First-principles data

monoclinic CuAsCl4 (space group C2/m)
functional: DFT-LDA
remark: doubtful: the gap is so narrow that the bands may be inverted
direction-averaged hole mass m_h (harmonic mean): 1.602 m_e

cubic TiHfSrBaO6 (space group F-43m)
functional: r2SCANh
theoretical electronic band gap: 3.79 eV

Pb2ScTaO6 (space group Amm2)
functional: DFT-LDA
theoretical electronic band gap: 2.78 eV

monoclinic W3NbS7Se (space group Pm), under uniaxial strain of +2% in the [100] direction
functional: GFN1-xTB (tight binding)
electronic DOS in a window of about ±0.4 eV centered on the Fermi energy: 0.329 states/eV per atom
E_strained − E_unstrained: 3.463 meV atom⁻¹
uniaxial stress σ (positive in tension): 3.054 GPa

Ga2AsSb (space group P3m1)
functional: PET-MAD-S 1.6 (machine-learned potential)
enthalpy of formation: -0.30 eV/atom

tetragonal TiGeO4 (space group P-421m)
functional: DFT-LDA
remark: doubtful: it includes the strain energy of another functional's geometry
enthalpy of formation: -2.65 eV/atom

monoclinic Cd2SSe (space group Pm)
functional: DFT (PBEsol)
direction-averaged hole mass m_h (harmonic mean): 0.234 m_e

TaNbO5 (space group Pm)
functional: DFT (r2SCAN)
theoretical E_g^dir: 2.814 eV

tetragonal CoVSi2 (space group P4/mmm)
functional: DFT (PBE)
enthalpy of formation: -0.33 eV/atom

monoclinic H2NiO2 (space group C2/m)
functional: optB86b-vdW+U
total magnetic moment per atom: 0.00 μB per atom

Hf2Te3S3, freestanding sheet, in-plane strain: +2%, biaxial
functional: DFT (r2SCAN)
E_strained − E_unstrained: 3.507 meV atom⁻¹
mean normal membrane stress (tension positive): 1.110 N/m

monoclinic Pb3Fe2O8 (space group C2)
functional: PBE+U
cell length a: 9.732 Å
lattice parameter b: 5.982 Å
c: 7.184 Å
∠(a, c) of the conventional cell: 98.10 degrees

Li2Sr2CTe (space group Pmn21)
functional: DFT (PBEsol)
direction-averaged hole mass m_h (harmonic mean): 0.450 m_e

rhombohedral ZnSnS2 (space group R3m), -2.4% biaxial strain parallel to (0001)
functional: DFT-LDA
E_strained − E_unstrained: 10.32 meV atom⁻¹
half-trace of the in-plane stress tensor (compression negative): -3.072 GPa

orthorhombic Hg2CdS3 (space group C222)
functional: DFT-LDA
cell volume per atom: 24.6 Å^3/atom

soda niter (NaNO3), +2.4% biaxial strain parallel to (0001)
functional: HSE06@PBE
theoretical E_g^dir: 5.417 eV